First-principles data

At the PBEsol+D3(BJ) level, trigonal ordered Ga₀.₆₂₅Al₀.₃₇₅Se in P3m1, no. 156 (-1% biaxial strain in the (0001) plane) shows an orientationally averaged effective hole mass (harmonic average) of 0.360 m_0.
At the rev-vdW-DF2 level, hexagonal germanium monoselenide in P6₃/mmc, no. 194 shows a ρ of 5.501 g/cc, an average distance from each atom to its closest neighbor of 2.844 angstrom, an a of 3.904 angstrom, a lattice parameter c of 6.934 angstrom and a minimum Ge–neighbor distance d_min of 2.844 angstrom. In the lab, GeSe (orthorhombic, Pnma) shows a density of 5.52 g/cm³.